Relaxed structures from a DFT study of the etch step (*O)2SiF2 + H2O(g) → (*O)SiF2(OH) + *OH (H2O breaking the Si-O back bond; once the site has reacted with 1 HF) on α-cristobalite SiO2(101) with 4.9 NH2 per nm²

They can include metastable forms, forms that only their symmetry keeps from distorting, and reference structures, such as a clean host or a free molecule. Many lattices were held, and may come from another functional. Learned potentials proposed many of the starting structures, and made any amorphous part.

A slab (2 F, 23 H, 7 N, 56 O and 32 Si atoms), relaxed in r2SCAN+rVV10 with the first 40 atoms held:
120
Lattice="12.8567 0 0 -2.0524 12.6918 0 0 0 25" pbc="T T F"
H 7.08 2.814 6
H 3.353 5.987 6
H -0.375 9.16 6
H 8.755 12.333 6
H 1.73 0.184 6.474
H 10.859 3.357 6.474
H 7.132 6.53 6.474
H 3.405 9.703 6.474
O 5.86 1.102 7.332
O 2.133 4.275 7.332
O 11.262 7.448 7.332
O 7.535 10.621 7.332
Si 6.589 2.542 7.355
Si 2.862 5.715 7.355
Si -0.866 8.888 7.355
Si 8.264 12.061 7.355
Si 2.254 0.295 7.843
O 9.267 0.518 7.774
Si 11.383 3.467 7.843
O 5.539 3.691 7.774
Si 7.656 6.64 7.843
O 1.812 6.864 7.774
Si 3.929 9.813 7.843
O 10.941 10.037 7.774
O 0 2.816 7.898
O 9.129 5.989 7.898
O 5.402 9.162 7.898
O 1.675 12.335 7.898
Si 5.232 0.017 8.345
O 2.383 1.84 8.29
Si 1.505 3.19 8.345
O 11.512 5.013 8.29
Si 10.634 6.363 8.345
O 7.785 8.186 8.29
Si 6.907 9.536 8.345
O 4.058 11.358 8.29
O 7.806 2.577 8.414
O 4.078 5.75 8.414
O 0.351 8.923 8.414
O 9.481 12.096 8.414
Si 9.103 1.72 8.85
Si 5.377 4.894 8.849
O 10.408 2.67 8.87
O 6.681 5.847 8.865
Si 1.648 8.067 8.854
O 2.955 9.021 8.865
Si 10.778 11.238 8.854
O -0.771 12.19 8.865
O 5.306 0.618 9.846
O 1.528 3.831 9.822
O 10.662 7.017 9.816
O 6.979 10.153 9.826
O 8.871 1.132 10.346
O 5.17 4.323 10.344
O 1.438 7.515 10.356
O 10.559 10.683 10.352
H 5.337 11.874 10.78
Si 4.618 0.487 11.303
O 0.076 2.237 11.323
Si 0.885 3.638 11.286
O 9.168 5.476 11.32
Si 10.02 6.851 11.283
Si 6.317 9.973 11.285
O 5.519 8.57 11.384
O 1.814 11.758 11.385
O 3.58 1.706 11.524
O 5.265 11.201 11.468
O -0.116 4.867 11.591
O 9.04 8.095 11.588
Si 9.443 1.42 11.842
Si 5.707 4.511 11.858
Si 1.977 7.71 11.871
Si -1.739 10.893 11.859
O 10.882 0.721 12.016
O 7.18 3.86 12.009
O 3.448 7.059 12.006
O -0.267 10.249 11.975
O 9.604 2.998 12.146
O 5.819 6.068 12.281
O 2.085 9.264 12.304
O -1.64 12.457 12.26
O 5.772 0.645 12.425
Si 12.414 1.134 12.391
O 2.068 3.648 12.39
Si 8.7 4.329 12.358
O 11.207 6.829 12.378
Si 4.973 7.445 12.411
O 7.479 10.028 12.404
Si 1.247 10.649 12.427
Si 3.385 2.772 12.747
O 4.69 3.734 12.847
Si -0.334 5.964 12.773
Si 8.808 9.173 12.787
O 8.414 0.77 12.904
O 0.965 6.931 12.87
O 10.107 10.141 12.883
Si 6.953 0.464 13.474
N -0.209 1.784 13.949
N 8.94 4.926 13.938
N 5.202 8.045 13.994
N 1.415 11.294 13.979
H -0.377 2.78 14.08
H 8.763 5.918 14.091
H 1.267 12.287 14.132
N 3.171 1.964 14.229
H 4.898 8.997 14.171
F 4.886 11.757 14.202
N -0.583 5.185 14.269
N 8.569 8.373 14.273
H 11.296 5.071 14.526
H 7.595 8.279 14.548
F 6.684 1.51 14.638
H 2.213 1.882 14.552
H 12.299 1.263 14.742
H 8.566 4.385 14.707
H 4.914 7.453 14.763
H 1.223 10.752 14.806
H 3.82 2.138 14.982
H -0.024 5.465 15.061
H 9.147 8.632 15.059

A slab (2 F, 25 H, 7 N, 57 O and 32 Si atoms), relaxed in r2SCAN+rVV10 with the first 40 atoms held:
123
Lattice="12.8567 0 0 -2.0524 12.6918 0 0 0 25" pbc="T T F"
H 7.08 2.814 6
H 3.353 5.987 6
H -0.375 9.16 6
H 8.755 12.333 6
H 1.73 0.184 6.474
H 10.859 3.357 6.474
H 7.132 6.53 6.474
H 3.405 9.703 6.474
O 5.86 1.102 7.332
O 2.133 4.275 7.332
O 11.262 7.448 7.332
O 7.535 10.621 7.332
Si 6.589 2.542 7.355
Si 2.862 5.715 7.355
Si -0.866 8.888 7.355
Si 8.264 12.061 7.355
Si 2.254 0.295 7.843
O 9.267 0.518 7.774
Si 11.383 3.467 7.843
O 5.539 3.691 7.774
Si 7.656 6.64 7.843
O 1.812 6.864 7.774
Si 3.929 9.813 7.843
O 10.941 10.037 7.774
O 0 2.816 7.898
O 9.129 5.989 7.898
O 5.402 9.162 7.898
O 1.675 12.335 7.898
Si 5.232 0.017 8.345
O 2.383 1.84 8.29
Si 1.505 3.19 8.345
O 11.512 5.013 8.29
Si 10.634 6.363 8.345
O 7.785 8.186 8.29
Si 6.907 9.536 8.345
O 4.058 11.358 8.29
O 7.806 2.577 8.414
O 4.078 5.75 8.414
O 0.351 8.923 8.414
O 9.481 12.096 8.414
Si 9.104 1.72 8.844
Si 5.375 4.894 8.848
Si 1.648 8.065 8.848
O 10.409 2.673 8.869
O 6.684 5.841 8.868
O 2.955 9.016 8.868
Si 10.779 11.238 8.854
O -0.775 12.194 8.865
O 5.281 0.634 9.843
O 1.545 3.85 9.813
O 10.681 7.007 9.82
O 6.925 10.157 9.833
O 8.899 1.141 10.341
O 5.154 4.317 10.345
O 1.427 7.485 10.341
O 10.586 10.673 10.357
Si 4.529 0.377 11.244
O 1.687 11.654 11.181
O 0.242 2.182 11.349
Si 0.973 3.623 11.297
O 9.291 5.372 11.32
Si 10.078 6.786 11.295
O 5.687 8.323 11.275
Si 6.307 9.825 11.291
O 3.482 1.591 11.504
O -0.075 4.796 11.648
O 9.062 7.992 11.631
O 5.079 10.793 11.689
Si 9.531 1.349 11.808
Si 5.747 4.407 11.843
Si 2.014 7.653 11.838
O 10.997 0.696 11.895
O 7.245 3.814 11.903
O 3.485 7.001 11.927
Si -1.728 10.836 11.874
H 5.229 11.731 11.865
O -0.277 10.148 12.04
O 9.624 2.899 12.255
O 2.127 9.21 12.264
Si 1.263 10.575 12.321
O -1.571 12.391 12.304
Si 12.502 1.086 12.378
O 2.2 3.688 12.356
Si 8.744 4.263 12.363
O 5.78 5.917 12.41
O 11.275 6.796 12.379
Si 5.01 7.342 12.369
O 7.5 9.944 12.377
O 5.613 0.37 12.473
Si 3.412 2.671 12.721
O 8.551 0.545 12.833
O 4.832 3.471 12.817
Si -0.281 5.926 12.802
Si 8.819 9.102 12.796
O 1.033 6.876 12.871
O 10.103 10.091 12.88
H 3.265 12.427 13.159
H 6.352 2.294 13.78
N 1.624 11.318 13.818
N -0.204 1.734 13.948
N 8.901 4.892 13.935
N 5.189 8.067 13.907
H 4.93 9.045 13.977
H 1.204 12.218 14.043
H -0.393 2.728 14.066
H 8.733 5.887 14.07
N 3.129 1.897 14.213
Si 7.92 0.795 14.287
N -0.543 5.184 14.313
N 8.576 8.338 14.3
H 2.147 1.827 14.473
O 7.028 2.124 14.454
H 11.339 5.068 14.573
H 7.604 8.253 14.579
H 1.697 10.742 14.644
H 12.241 1.219 14.716
H 8.484 4.358 14.688
H 4.833 7.564 14.709
F 5.086 12.177 14.706
H 3.7 2.151 15.007
H 0.017 5.466 15.103
H 9.16 8.6 15.081
F 9.085 0.953 15.345

A slab (2 F, 25 H, 7 N, 57 O and 32 Si atoms), relaxed in r2SCAN+rVV10 with the first 40 atoms held:
123
Lattice="12.8567 0 0 -2.0524 12.6918 0 0 0 25" pbc="T T F"
H 7.08 2.814 6
H 3.353 5.987 6
H -0.375 9.16 6
H 8.755 12.333 6
H 1.73 0.184 6.474
H 10.859 3.357 6.474
H 7.132 6.53 6.474
H 3.405 9.703 6.474
O 5.86 1.102 7.332
O 2.133 4.275 7.332
O 11.262 7.448 7.332
O 7.535 10.621 7.332
Si 6.589 2.542 7.355
Si 2.862 5.715 7.355
Si -0.866 8.888 7.355
Si 8.264 12.061 7.355
Si 2.254 0.295 7.843
O 9.267 0.518 7.774
Si 11.383 3.467 7.843
O 5.539 3.691 7.774
Si 7.656 6.64 7.843
O 1.812 6.864 7.774
Si 3.929 9.813 7.843
O 10.941 10.037 7.774
O 0 2.816 7.898
O 9.129 5.989 7.898
O 5.402 9.162 7.898
O 1.675 12.335 7.898
Si 5.232 0.017 8.345
O 2.383 1.84 8.29
Si 1.505 3.19 8.345
O 11.512 5.013 8.29
Si 10.634 6.363 8.345
O 7.785 8.186 8.29
Si 6.907 9.536 8.345
O 4.058 11.358 8.29
O 7.806 2.577 8.414
O 4.078 5.75 8.414
O 0.351 8.923 8.414
O 9.481 12.096 8.414
Si 9.102 1.718 8.851
O 10.408 2.671 8.867
Si 5.375 4.891 8.852
O 6.681 5.844 8.867
Si 1.648 8.064 8.852
O 2.957 9.022 8.876
Si 10.779 11.238 8.852
O -0.772 12.192 8.867
O 5.259 0.65 9.826
O 1.567 3.859 9.809
O 10.682 7.017 9.816
O 6.907 10.162 9.834
O 8.899 1.139 10.349
O 5.168 4.309 10.349
O 1.447 7.488 10.349
O 10.581 10.666 10.348
Si 4.662 0.413 11.305
O 0.303 2.177 11.34
Si 1.017 3.623 11.301
O 9.303 5.381 11.318
Si 10.091 6.793 11.296
O 5.703 8.322 11.289
Si 6.334 9.818 11.301
O 1.933 11.63 11.329
H 4.24 10.489 11.526
O 3.56 1.541 11.648
O 9.075 7.997 11.644
O -0.036 4.791 11.659
O 5.121 10.835 11.729
O 11.052 0.701 11.822
Si 9.581 1.348 11.798
Si 5.783 4.394 11.843
Si 2.038 7.648 11.847
Si -1.679 10.832 11.845
O 7.279 3.798 11.886
O 3.513 6.995 11.928
O -0.212 10.157 11.929
O 9.678 2.907 12.221
H 4.531 12.603 12.246
Si 8.775 4.252 12.35
O 2.176 9.206 12.276
O -1.527 12.383 12.277
O 5.857 0.543 12.4
Si 12.544 1.076 12.351
O 2.249 3.683 12.352
O 5.833 5.913 12.391
O 11.301 6.796 12.366
Si 5.04 7.319 12.379
O 7.532 9.974 12.366
Si 1.294 10.575 12.389
Si 3.458 2.693 12.794
O 4.866 3.507 12.85
Si -0.259 5.925 12.805
Si 8.855 9.126 12.796
O 8.676 0.557 12.896
O 1.053 6.881 12.879
O 10.164 10.083 12.866
N -0.195 1.713 13.927
H 6.479 2.162 13.855
N 8.93 4.87 13.927
N 5.224 8.025 13.924
N 1.428 11.23 13.937
H -0.387 2.706 14.048
H 4.921 8.986 14.04
H 8.747 5.86 14.071
H 1.434 12.233 14.086
N 3.186 1.986 14.314
N -0.53 5.193 14.316
N 8.602 8.391 14.31
Si 8.156 0.844 14.387
O 7.182 2.12 14.522
H 2.212 1.819 14.551
H 11.351 5.061 14.568
H 7.629 8.289 14.581
H 12.236 1.195 14.685
H 8.519 4.323 14.674
H 4.921 7.482 14.722
H 1.099 10.737 14.752
F 5.449 12.207 14.927
H 3.707 2.319 15.112
H 0.021 5.478 15.112
H 9.173 8.672 15.092
F 9.384 1.148 15.339

A slab (2 F, 25 H, 7 N, 57 O and 32 Si atoms), relaxed in r2SCAN+rVV10 with the first 40 atoms held:
123
Lattice="12.8567 0 0 -2.0524 12.6918 0 0 0 25" pbc="T T F"
H 7.08 2.814 6
H 3.353 5.987 6
H -0.375 9.16 6
H 8.755 12.333 6
H 1.73 0.184 6.474
H 10.859 3.357 6.474
H 7.132 6.53 6.474
H 3.405 9.703 6.474
O 5.86 1.102 7.332
O 2.133 4.275 7.332
O 11.262 7.448 7.332
O 7.535 10.621 7.332
Si 6.589 2.542 7.355
Si 2.862 5.715 7.355
Si -0.866 8.888 7.355
Si 8.264 12.061 7.355
Si 2.254 0.295 7.843
O 9.267 0.518 7.774
Si 11.383 3.467 7.843
O 5.539 3.691 7.774
Si 7.656 6.64 7.843
O 1.812 6.864 7.774
Si 3.929 9.813 7.843
O 10.941 10.037 7.774
O 0 2.816 7.898
O 9.129 5.989 7.898
O 5.402 9.162 7.898
O 1.675 12.335 7.898
Si 5.232 0.017 8.345
O 2.383 1.84 8.29
Si 1.505 3.19 8.345
O 11.512 5.013 8.29
Si 10.634 6.363 8.345
O 7.785 8.186 8.29
Si 6.907 9.536 8.345
O 4.058 11.358 8.29
O 7.806 2.577 8.414
O 4.078 5.75 8.414
O 0.351 8.923 8.414
O 9.481 12.096 8.414
Si 9.102 1.719 8.849
O 10.408 2.67 8.867
Si 5.377 4.89 8.855
O 6.68 5.847 8.866
Si 1.648 8.065 8.851
O 2.957 9.023 8.876
Si 10.779 11.238 8.852
O -0.772 12.192 8.866
O 5.256 0.653 9.826
O 1.56 3.847 9.814
O 10.668 7.013 9.818
O 6.915 10.163 9.832
O 8.893 1.14 10.347
O 10.579 10.669 10.349
O 5.187 4.305 10.351
O 1.447 7.497 10.35
Si 4.616 0.418 11.287
O 0.228 2.193 11.331
Si 0.976 3.625 11.297
O 9.251 5.41 11.33
Si 10.066 6.807 11.298
O 5.683 8.339 11.288
Si 6.326 9.83 11.295
O 1.864 11.646 11.288
H 4.241 10.537 11.504
O 3.53 1.558 11.632
O -0.058 4.816 11.633
O 9.065 8.028 11.636
O 5.128 10.868 11.703
Si 9.558 1.365 11.801
O 11.015 0.686 11.868
O 7.262 3.793 11.95
Si 5.77 4.398 11.861
O 3.503 7.006 11.944
Si 2.03 7.66 11.851
Si -1.696 10.844 11.85
O -0.233 10.165 11.956
H 6.63 0.08 12.119
O 9.685 2.928 12.189
O 2.165 9.222 12.278
O -1.539 12.401 12.268
O 5.805 0.52 12.394
Si 12.515 1.082 12.358
O 2.184 3.663 12.373
Si 8.769 4.26 12.362
O 5.836 5.929 12.38
O 11.276 6.805 12.368
Si 5.036 7.329 12.38
O 7.512 9.991 12.372
Si 1.28 10.588 12.379
Si 3.425 2.702 12.79
O 4.797 3.56 12.845
Si -0.278 5.936 12.792
Si 8.838 9.144 12.799
O 8.602 0.61 12.878
O 1.032 6.897 12.873
O 10.14 10.11 12.873
N -0.197 1.713 13.934
N 8.981 4.859 13.94
N 5.231 8.03 13.927
N 1.483 11.268 13.913
H -0.405 2.699 14.078
H 8.748 5.832 14.119
H 4.922 8.987 14.055
H 1.29 12.254 14.069
H 4.169 12.604 14.166
N 3.156 1.965 14.301
N -0.537 5.189 14.299
N 8.59 8.398 14.308
Si 8.33 0.496 14.454
H 2.179 1.853 14.556
H 11.343 5.071 14.552
H 7.614 8.297 14.572
H 12.307 1.164 14.707
H 8.694 4.269 14.71
H 4.949 7.478 14.726
H 1.324 10.727 14.749
O 4.888 12.48 14.812
F 8.421 1.956 15.081
H 3.713 2.253 15.091
H 0.019 5.474 15.091
H 9.145 8.708 15.092
F 7.439 12.386 15.164

A slab (2 F, 25 H, 7 N, 57 O and 32 Si atoms), relaxed in r2SCAN+rVV10 with the first 40 atoms held:
123
Lattice="12.8567 0 0 -2.0524 12.6918 0 0 0 25" pbc="T T F"
H 7.08 2.814 6
H 3.353 5.987 6
H -0.375 9.16 6
H 8.755 12.333 6
H 1.73 0.184 6.474
H 10.859 3.357 6.474
H 7.132 6.53 6.474
H 3.405 9.703 6.474
O 5.86 1.102 7.332
O 2.133 4.275 7.332
O 11.262 7.448 7.332
O 7.535 10.621 7.332
Si 6.589 2.542 7.355
Si 2.862 5.715 7.355
Si -0.866 8.888 7.355
Si 8.264 12.061 7.355
Si 2.254 0.294 7.843
O 9.266 0.518 7.774
Si 11.383 3.467 7.843
O 5.539 3.691 7.774
Si 7.656 6.64 7.843
O 1.812 6.864 7.774
Si 3.929 9.813 7.843
O 10.942 10.037 7.774
O 0 2.816 7.898
O 9.129 5.989 7.898
O 5.402 9.162 7.898
O 1.675 12.335 7.898
Si 5.232 0.017 8.345
O 2.383 1.84 8.29
Si 1.505 3.19 8.345
O 11.512 5.013 8.29
Si 10.634 6.363 8.345
O 7.785 8.186 8.29
Si 6.907 9.536 8.345
O 4.058 11.358 8.29
O 7.806 2.577 8.414
O 4.078 5.75 8.414
O 0.351 8.923 8.414
O 9.48 12.096 8.414
Si 9.102 1.718 8.849
O 10.409 2.67 8.868
Si 5.377 4.891 8.855
O 6.68 5.847 8.867
Si 1.649 8.065 8.851
O 2.957 9.023 8.876
Si 10.78 11.239 8.853
O -0.772 12.193 8.867
O 5.256 0.656 9.825
O 1.558 3.845 9.816
O 10.667 7.009 9.82
O 6.919 10.163 9.832
O 8.89 1.138 10.346
O 1.447 7.496 10.349
O 5.184 4.308 10.351
O 10.586 10.67 10.351
Si 4.618 0.422 11.287
O 0.22 2.194 11.333
Si 0.972 3.624 11.298
O 9.257 5.403 11.338
Si 10.066 6.803 11.301
O 5.685 8.336 11.284
Si 6.325 9.827 11.293
O 1.864 11.65 11.287
H 4.24 10.533 11.497
O 3.529 1.559 11.633
O -0.058 4.82 11.632
O 9.064 8.023 11.638
O 5.125 10.864 11.698
Si 9.55 1.357 11.802
Si 2.031 7.659 11.849
O 11.009 0.681 11.87
O 7.258 3.794 11.946
Si 5.766 4.4 11.861
O 3.503 7.004 11.943
Si -1.695 10.848 11.855
O -0.229 10.175 11.973
H 6.636 0.102 12.112
O 9.673 2.918 12.202
O 2.17 9.223 12.271
O -1.544 12.404 12.274
O 5.805 0.524 12.394
Si 12.507 1.084 12.361
O 2.177 3.659 12.376
Si 8.763 4.255 12.366
O 5.835 5.93 12.384
O 11.276 6.807 12.371
Si 5.035 7.331 12.38
O 7.51 9.988 12.373
Si 1.29 10.59 12.38
Si 3.422 2.703 12.792
O 4.792 3.564 12.844
Si -0.277 5.938 12.793
Si 8.838 9.142 12.799
O 8.589 0.59 12.866
O 1.033 6.899 12.873
O 10.139 10.109 12.871
N -0.212 1.719 13.936
N 8.968 4.852 13.947
N 5.226 8.04 13.923
N 1.523 11.265 13.916
H 4.937 9.004 14.044
H -0.41 2.708 14.072
H 8.741 5.828 14.12
H 1.306 12.246 14.076
H 4.169 12.383 14.177
N 3.157 1.972 14.305
N -0.535 5.193 14.301
N 8.593 8.402 14.311
Si 8.274 0.469 14.433
H 2.183 1.868 14.577
H 11.347 5.082 14.566
H 7.621 8.298 14.582
H 12.267 1.179 14.704
H 8.653 4.268 14.711
H 4.931 7.499 14.725
H 1.356 10.717 14.746
O 4.929 12.28 14.774
F 8.158 1.941 15.024
H 3.736 2.239 15.087
H 0.038 5.455 15.088
H 9.158 8.703 15.092
F 7.451 12.522 15.192
